First-principles data

According to r2SCAN, InAgHf2O6 [I-42m, #121] has a CBM effective mass of 0.32 m₀.
According to LDA, ordered Zn0.5Cd0.5In2Se4 [C2, #5] has a CBM effective mass of 0.10 m₀.
At the PBEsol+D3(BJ) level, Cs4PbCTe [R3m, #160] shows a CBM effective mass of 1.56 m₀.
At the PBE+D3(BJ) level, Al2S3 [Cc, #9] (constrained to the Ga2S3 lattice) shows a CBM effective mass of 0.31 m₀.